First-principles data

| crystal | symmetry | functional | remark | magnetic moment per atom [μB per atom] |
|---|---|---|---|---|
| Naples yellow | Ima2, no. 46 | hybrid DFT (HSE06) | - | 0.0 |
| yttrium indium oxide | Ibca, no. 73 | hybrid DFT (HSE06) | - | 0.0 |
| ScGeSi | Cmcm, no. 63 | r2SCAN+rVV10 | - | 0.0 |
| ScInS3 | Cmc21, no. 36 | rev-vdW-DF2 | - | 0.0 |
| titanium(III) oxyfluoride | P21/c, no. 14 | DFT (PBEsol) | - | 0.0 |
| Er6MnBi2 | P-62m, no. 189 | DFT (r2SCAN) | 4f moments left out | 0.1 |
| Ti6Al7 | P4/m | DFT (r2SCAN) | - | 0.0 |
| beta-Ni2As2O7 | C2/m | r2SCAN+U | - | 0.0 |
| ruarsite (RuAsS) | - | hybrid DFT (HSE06) | - | 0.0 |
| Cu2HgSiSeS3 | Cm, no. 8 | hybrid DFT (HSE06) | - | 0.0 |
| sodium tetrachlorogallate | P212121, no. 19 | r2SCAN+rVV10 | - | 0.0 |
| Hf2CN | R-3m, no. 166 | DFT (PBEsol) | - | 0.0 |